| Formula | Space group | System | Theory | Remark | Isotropic ¹⁴N hyperfine coupling a [MHz] | Axial ¹⁴N hyperfine coupling b (A∥ = a + 2b) [MHz] | Quadrupole coupling eQVzz/h of ¹⁴N [MHz] | Field-gradient asymmetry η | Net spin on the atom (in its Voronoi cell) [electrons] | Net s spin on the atom (in its PAW sphere) [electrons] |
|---|---|---|---|---|---|---|---|---|---|---|
| h-BN | P63/mmc | Mg on B's site, at the measured lattice, charge +1, spin 1, about C3v symmetry, nucleus: N with 3 B at 1.44 to 1.45 Å, 2.42 Å from the atom with the most spin, mean of 6 alike | HSE06 | - | 3.44 | 1.14 | 0.20 | 0.78 | 0.037 | 0.003 |
| wurtzite AlN | - | H_i–Zn_Al complex, charge -1, spin 1/2, about Cs symmetry, nucleus: N with 4 Al at 1.87 to 1.92 Å and 1 H at 2.14 Å, 2.14 Å from the atom with the most spin | HSE06 | this charge is never the stable one | 11.9 | 3.03 | 0.13 | 0.79 | 0.053 | 0.005 |